DFT results

Calculations on perovskite-phase CaTiO3 with 1 yttrium and 1 niobium co-substituted for titanium in every 8 formula units (most stable arrangement identified, P1 cell fully relaxed at 0 GPa) with r2SCAN+rVV10 (remark: not checked against measurements) yield a mean yttrium–ligand distance of 2.182 Å, a minimum first-shell bond length R_min of Y of 2.168 Å, an Y effective coordination number of 6, a max. Y displacement from ideal site of 0.04 Å and a max. O displacement from ideal site of 0.74 Å.

With r2SCAN+rVV10, we obtain for perovskite CaTiO3 with 1 Y for Ti and 1 Ta for Ti in 8 formula units (lowest arrangement found, stress-free, space group P1) (remark: not checked against measurements) a mean yttrium–ligand distance of 2.181 Å, a minimum first-shell bond length R_min of Y of 2.167 Å, an Y effective coordination number of 6, a max. Y displacement from ideal site of 0.04 Å and a max. O displacement from ideal site of 0.72 Å.

Calculations on the anatase polymorph of TiO2 doped substitutionally with 1 Y (for Ti) and interstitially with 1 Li per 8 formula units (most stable arrangement identified, P1 cell fully relaxed at 0 GPa) with r2SCAN+rVV10 (remark: not checked against measurements) yield a mean yttrium–ligand distance of 2.219 Å, an Y effective coordination number of 5.8, a mean titanium–ligand distance of 1.941 Å, a Ti effective coordination number of 5.7, a mean lithium–ligand distance of 1.931 Å and a Li effective coordination number of 5.

With r2SCAN+rVV10, we obtain for an anatase TiO2 supercell of 16 formula units with 2 Ti replaced by Y and 1 O vacancy (most stable arrangement identified, P1 cell fully relaxed at 0 GPa) (remark: not checked against measurements; the anatase cell is probably only metastable) a mean yttrium–ligand distance of 2.207 Å, an Y effective coordination number of 5.7, a mean titanium–ligand distance of 1.934 Å and a Ti effective coordination number of 5.6.

Calculations on brookite TiO2 with 4 Y for Ti and 2 O vacancies in 8 formula units (most stable ordering identified (P21/c), optimized at zero stress) with r2SCAN+rVV10 (remark: not checked against measurements; the brookite cell is probably only metastable; the brookite cell is partly reconstructed; the brookite cell's phonons weren't tested) yield a mean yttrium–ligand distance of 2.303 Å, an Y effective coordination number of 6.5, a mean titanium–ligand distance of 1.811 Å and a Ti effective coordination number of 3.9.